Computed values

With r²SCAN+rVV10, we obtain for the band of the skeletal bend at W bonded to five F and O (mixed with the torsion of OH bonded to Si; one mode per cell) at the reacting site after the step O-SiMe3* + WF6 → O-WF5* + SiMe3F (earlier: SiMe3(NMe2) binds at O-H and loses NMe2 as HNMe2) on α-cristobalite SiO2(101) with 4.9 single silanols per nm² (1.6 nm² cell) (remark: not checked against measurements; the product may have lower forms; less sure, as it couples to atoms that were held) an infrared intensity (per cell, field normal to the surface) of 0.1 km/mol.